DFT results

Within r2SCAN+rVV10 on rev-vdW-DF2 geometries, an ordered monolayer of the carboxylic acid C11H5F17O2 (R-COOH → RCOO* + H*, R = 1H,1H,2H,2H-perfluorodecyl, H* on a surface anion) on (001) face of bare monoclinic HfO2 (molecular coverage 3.79 nm⁻², 1 per periodic cell) (remark: not checked against measurements; includes a rearrangement of the surface) is found to have a per-molecule reaction energy ΔEr (from the uncoated surface and gaseous reactant, ΔEr < 0 favorable) of -3.53 eV.

Within rev-vdW-DF2, an ordered monolayer of the carboxylic acid C7H6O2 (R-COOH → RCOO* + ½ H2, R = phenyl) on clean Cu(100) (molecular coverage 5.26 nm⁻², 2 per periodic cell) (remark: not checked against measurements) is found to have a per-molecule reaction energy ΔEr (from the uncoated surface and gaseous reactant, ΔEr < 0 favorable) of -1.23 eV, an area-normalised energy of reaction between the uncoated substrate and the vapour (negative when exothermic) of -6.5 eV/nm² and a work function Φ of the uncoated substrate of 4.81 eV.

An ordered monolayer of the silanetriol C10H7F17O3Si (O-H* + R-Si(OH)3 → O-Si(OH)2R* + H2O, R = 1H,1H,2H,2H-perfluorodecyl) on hydroxyl-terminated α-Al2O3(0001) (bridging OH, 15.3 nm⁻²) (molecular coverage 2.56 nm⁻², 1 per periodic cell) was studied in optB88-vdW on rev-vdW-DF2 geometries (remark: not checked against measurements; the silanes aren't cross-linked), where its per-molecule reaction energy ΔEr (from the uncoated surface and gaseous reactant, ΔEr < 0 favorable) equals -1.62 eV.

Within BEEF-vdW on rev-vdW-DF2 geometries, an ordered monolayer of the thiol C11H22S (R-SH → RS* + ½ H2, R = undec-10-enyl) on clean Ru(0001) (molecular coverage 5.29 nm⁻², 1 per periodic cell) (remark: not checked against measurements) is found to have a per-molecule reaction energy ΔEr (from the uncoated surface and gaseous reactant, ΔEr < 0 favorable) of -2.47 eV and a work function Φ of the uncoated substrate of 5.23 eV.

An ordered monolayer of the thiol C12H26S (R-SH → RS* + ½ H2, R = dodecyl) on clean W(110) (molecular coverage 3.54 nm⁻², 1 per periodic cell) was studied in rev-vdW-DF2 (remark: not checked against measurements), where its per-molecule reaction energy ΔEr (from the uncoated surface and gaseous reactant, ΔEr < 0 favorable) equals -3.36 eV, its area-normalised energy of reaction between the uncoated substrate and the vapour (negative when exothermic) equals -11.9 eV/nm² and its work function Φ of the uncoated substrate equals 5.06 eV.

Within BEEF-vdW on rev-vdW-DF2 geometries, an ordered monolayer of the thiol C12H23F3S (R-SH → RS* + ½ H2, R = 12,12,12-trifluorododecyl) on clean Co(0001) (molecular coverage 3.17 nm⁻², 1 per periodic cell) (remark: not checked against measurements) is found to have a per-molecule reaction energy ΔEr (from the uncoated surface and gaseous reactant, ΔEr < 0 favorable) of -2.00 eV and a work function Φ of the uncoated substrate of 5.14 eV.

An ordered monolayer of the thiol C11H22S (R-SH → RS* + ½ H2, R = undec-10-enyl) on bare Mo(110) (4.77 molecules per nm², 1 per cell) was studied in rev-vdW-DF2 (remark: not checked against measurements), where its per-molecule reaction energy ΔEr (from the uncoated surface and gaseous reactant, ΔEr < 0 favorable) equals -3.30 eV, its area-normalised energy of reaction between the uncoated substrate and the vapour (negative when exothermic) equals -15.7 eV/nm² and its work function Φ of the uncoated substrate equals 4.83 eV.

An ordered monolayer of the thiol C12H26S (R-SH → RS* + H*, R = dodecyl, H* on a surface anion) on bare rutile TiO2(110) (molecular coverage 2.61 nm⁻², 1 per periodic cell) was studied in optB88-vdW on rev-vdW-DF2 geometries (remark: not checked against measurements; sensitive to the slab's thickness), where its per-molecule reaction energy ΔEr (from the uncoated surface and gaseous reactant, ΔEr < 0 favorable) equals -2.25 eV.

Within BEEF-vdW on rev-vdW-DF2 geometries, an ordered monolayer of the silanetriol C2H8O3Si (O-H* + R-Si(OH)3 → O-Si(OH)2R* + H2O, R = ethyl) on β-Si3N4(0001) with 6.0 OH and 6.0 NH per nm² (4 molecules per nm², 2 per cell) (remark: not checked against measurements; the silanes aren't cross-linked) is found to have a per-molecule reaction energy ΔEr (from the uncoated surface and gaseous reactant, ΔEr < 0 favorable) of -0.39 eV.

Within r2SCAN+rVV10 on rev-vdW-DF2 geometries, an ordered monolayer of the thiol C18H38S (R-SH → RS* + ½ H2, R = octadecyl) on bare TiN(100) (3.74 molecules per nm², 1 per cell) (remark: not checked against measurements) is found to have a per-molecule reaction energy ΔEr (from the uncoated surface and gaseous reactant, ΔEr < 0 favorable) of -2.75 eV and a work function Φ of the uncoated substrate of 2.80 eV.

Within rev-vdW-DF2, an ordered monolayer of the thiol C12H26S (R-SH → RS* + H*, R = dodecyl, H* on a surface anion) on bare wurtzite ZnO(10-10) (molecular coverage 4.47 nm⁻², 3 per periodic cell) (remark: not checked against measurements) is found to have a per-molecule reaction energy ΔEr (from the uncoated surface and gaseous reactant, ΔEr < 0 favorable) of -2.69 eV and an area-normalised energy of reaction between the uncoated substrate and the vapour (negative when exothermic) of -12.0 eV/nm².

Within optB88-vdW on rev-vdW-DF2 geometries, an ordered monolayer of the thiol C8H18S (R-SH → RS* + H*, R = octyl, H* on a surface anion) on bare rutile SnO2(110) (molecular coverage 2.33 nm⁻², 1 per periodic cell) (remark: not checked against measurements; sensitive to the slab's thickness) is found to have a per-molecule reaction energy ΔEr (from the uncoated surface and gaseous reactant, ΔEr < 0 favorable) of -2.84 eV.

Within optB88-vdW on rev-vdW-DF2 geometries, an ordered monolayer of the aminosilane C12H29NSi (O-H* + R-SiMe2(NMe2) → O-SiMe2R* + HNMe2, R = octyl) on α-quartz SiO2(0001) with 9.7 geminal silanols per nm² (2.44 molecules per nm², 2 per cell) (remark: not checked against measurements) is found to have a per-molecule reaction energy ΔEr (from the uncoated surface and gaseous reactant, ΔEr < 0 favorable) of -1.36 eV.